compound	space group	case	theory	remark	site-projected net spin of p character (PAW sphere) [electrons]
HfO2	Pca21	Al on Hf's site next to N on O's site, charge +1, spin 1/2, on the O site with 3 Hf at a mean 2.10 Å, about C1 symmetry, nucleus: O with 1 Al at 1.93 Å and 2 Hf at 2.05 to 2.12 Å, 2.67 Å from the atom with the most spin	HSE06	the electron may be partly the host's own	0.013